DFT results

| Formula | Space group | Theory | Area-averaged γ of the equilibrium crystal shape (ECS) [J m-2] | Wulff area ratio A_{hkl}/A_total for the dominant form [%] | Flatness of the Wulff construction | Elongation of the equilibrium crystal shape | Wulff shape sphericity Ψ |
|---|---|---|---|---|---|---|---|
| Y6ZrN6F2 | R-3m, rhombohedral | r²SCAN | 0.33 | 81 | 8.76 | 1 | 0.46 |